{"formula": "tetragonal Ag2MgY2", "sg": "P4/mbm", "xc": "r²SCAN", "shear modulus μ [GPa]": 13.2, "Young modulus [GPa]": 37.2, "negative ratio of transverse to axial strain": 0.40, "crystal density [g/cc]": 5.70, "modulus of hydrostatic compression [GPa]": 64.0, "elastic anisotropy (universal index)": 0.32}
{"formula": "trigonal La2SrSe3", "sg": "P-3m1", "xc": "r²SCAN+rVV10", "shear modulus μ [GPa]": 34.7, "Young modulus [GPa]": 88.0, "negative ratio of transverse to axial strain": 0.27, "crystal density [g/cc]": 5.79, "modulus of hydrostatic compression [GPa]": 63.4, "elastic anisotropy (universal index)": 1.9}
{"formula": "tetragonal InBa4P4", "sg": "P4_2/nmc", "xc": "r²SCAN+rVV10", "shear modulus μ [GPa]": 16.6, "Young modulus [GPa]": 44.2, "negative ratio of transverse to axial strain": 0.33, "crystal density [g/cc]": 4.43, "modulus of hydrostatic compression [GPa]": 42.9, "elastic anisotropy (universal index)": 0.31}
{"formula": "Pt6AuIn", "sg": "P4/mmm", "xc": "r²SCAN", "shear modulus μ [GPa]": 48.4, "Young modulus [GPa]": 136, "negative ratio of transverse to axial strain": 0.40, "crystal density [g/cc]": 19.3, "modulus of hydrostatic compression [GPa]": 229, "elastic anisotropy (universal index)": 0.42}
{"formula": "YMg12", "sg": "I4/mmm", "xc": "r²SCAN", "shear modulus μ [GPa]": 31.4, "Young modulus [GPa]": 75.2, "negative ratio of transverse to axial strain": 0.20, "crystal density [g/cc]": 2.06, "modulus of hydrostatic compression [GPa]": 41.1, "elastic anisotropy (universal index)": 0.13}
{"formula": "hexagonal AgNd3SiSe7", "sg": "P6_3", "xc": "r²SCAN+rVV10", "shear modulus μ [GPa]": 32.4, "Young modulus [GPa]": 83.1, "negative ratio of transverse to axial strain": 0.28, "crystal density [g/cc]": 6.28, "modulus of hydrostatic compression [GPa]": 63.4, "elastic anisotropy (universal index)": 0.02}
{"formula": "triclinic TiV3Sb2P6O24", "sg": "P1", "xc": "r²SCAN+U", "shear modulus μ [GPa]": 45.0, "Young modulus [GPa]": 114, "negative ratio of transverse to axial strain": 0.27, "crystal density [g/cc]": 3.54, "modulus of hydrostatic compression [GPa]": 75.1, "elastic anisotropy (universal index)": 0.67}
{"formula": "moganite-type AlPO4", "sg": "P2/c", "xc": "r²SCAN", "shear modulus μ [GPa]": 23.8, "Young modulus [GPa]": 53.3, "negative ratio of transverse to axial strain": 0.12, "crystal density [g/cc]": 2.62, "modulus of hydrostatic compression [GPa]": 22.4, "elastic anisotropy (universal index)": 1.2, "expt.": "AlPO4 (berlinite, P3121): shear modulus = 33 GPa (298 K, isotropic average, constant electric field), bulk modulus = 36 GPa (single crystal, isothermal, pressure derivative assumed 4, static compression); AlPO4 (berlinite, hexagonal, P3121): density = 2.618 g/cm³ (X-ray); AlPO4 (α-quartz type, P3121): Poisson's ratio = 0.09 (298 K, Hill average from single-crystal constants, ultrasonic pulse)"}